DFT results

formula, space group, case, functional, mean nearest-neighbour (NN) spacing [Å], minimum first-shell distance around Hg [Å], largest Hg–ligand distance in the first coordination shell [Å]
Cd5HgS3Te3, "Cm, no. 8", "+1.6% biaxial strain in the (001) plane, other dimensions held", HSE06, 2.656, 2.657, 2.802